## PbCd2STe2 in Imm2, no. 44
PET-OMAD-S (machine-learned potential) results
volume: 34 Å³ per atom

## H8Mn3P2O12 in P21/c, no. 14
CHGNet 0.3.0 (machine-learned potential) results
remark: not the ground state
volume: 10 Å³ per atom